Calculated properties

When KTlO (space group C2/m, no. 12) (-3.6% axial strain along [010] at fixed cross-section) is calculated with WC, the hole mass (harmonic mean over directions) is 1.494 m_e, the energy relative to the unstrained cell is 5.869 meV/atom and the uniaxial stress, positive in tension is -2.343 GPa.
When vanadium(III) oxyfluoride (space group P4_12_12, no. 92) is calculated with OFR2, the magnetic moment is 0.67 μB per atom.
When Ba2SrI6 (space group P-62m, no. 189) (+0.8% strain applied along the [11-20] axis) is calculated with PET-OMat-S (machine-learned potential), the volume is 41.8 Å³ per atom.
When TiPt2SSe5 (space group P3m1) is calculated with rev-vdW-DF2, the formation energy is -0.63 eV per atom.
We ran rigid-ion Morse (force field) on ordered BaSn0.5Ge0.5O3 (space group P4/mmm, no. 123) and found that its elastic constant C44 is 121.1 GPa, its Poisson's ratio (Hill average) is 0.258, its longitudinal speed of sound in a polycrystal is 6.431 km/s, its transverse speed of sound in a polycrystal is 3.674 km/s and its elastic Debye temperature is 516.3 K.
We ran MACE-MPA-0 (machine-learned potential) on ordered ScZn2.5Cd0.5 (space group Amm2, no. 38) and found that its bulk modulus is 66 GPa.
We ran r2SCAN on In7P3As3Sb (space group Imm2, no. 44) ([100]–[001] shear strain: +1.12%) and found that its mean distance to the nearest neighbour is 2.612 Å, its shortest distance from As to its first shell of neighbours is 2.634 Å and its longest distance from As to its first shell of neighbours is 2.647 Å.
When SrGeH6 (space group R-3m, no. 166) is calculated with r2SCAN, the bulk modulus is 42 GPa.
When SrZnSi (space group P-6m2, no. 187) (lattice fixed to that of LaZnSi) is calculated with PBEsol, the bulk modulus is 70 GPa.
We ran PBEsol on IrCo4NiGa2 (space group R-3m) and found that its magnetic moment is 0.78 μB per atom.
We ran r2SCAN on CdSnSi2O7 (space group C2, no. 5) and found that its formation energy is -2.44 eV per atom.
We ran MGGAC on Cd3Zn3S4Se2 (space group C2/m) and found that its electron effective mass is 0.51 electron masses.